BaRu2Sb2 in I4/mmm by DFT-r2SCAN => shear modulus G 36 GPa, Young's modulus 90 GPa